Compound & Space group & System & Method & Remark & ¹¹B isotropic HFCC [MHz] & Axial part b of the boron-11 hyperfine tensor (where A∥ = a + 2b) [MHz] \\
\hline
h-boron nitride & P6$_{3}$/mmc & defect pair of a B-on-N antisite and a B-on-N antisite, at the measured lattice, charge +1, spin 1/2, about Cs symmetry, nucleus: B with 1 N at 1.33 Å and 2 B at 1.56 to 1.57 Å, 1.56 Å from the atom with the most spin & r2SCAN on HSE06 geometries & in a test radical the isotropic part was over 25% off the all-electron value & -9.34 & 5.89 \\